| Compound | Symmetry | Method | Remark | Energy of formation [eV/atom] |
|---|---|---|---|---|
| Cs₂HfSe₃ | Cmcm | AM05 | - | -1.52 |
| KNa2CuO2 | I4/mmm | HSE06 | doubtful: it includes the strain energy of another functional's geometry | -1.10 |
| La2PtZnSi2 | P-6m2 | HSE06 | doubtful: it includes the strain energy of another functional's geometry | -0.98 |
| CdHgBe₂Te₄ | P3m1 | rSCAN | doubtful: it includes the strain energy of another functional's geometry | -0.32 |
| VWRh6 | P4/mmm | PBEsol | - | -0.33 |
| ordered NiGa₀.₅Al₀.₅ | P4/mmm | MS-PBEl | - | -0.56 |
| NaAlVO₄ | I-4 | TM | - | -2.42 |
| K₂TiRuC₆ | Fm-3m | OFR2 | - | 1.37 |